With PET-OMAD-S+D3(BJ) (machine-learned potential), we obtain for Si2GeN4 (space group P21/m) (+1% uniaxial strain along [010]) an average volume per atom of 11.0 A^3/atom.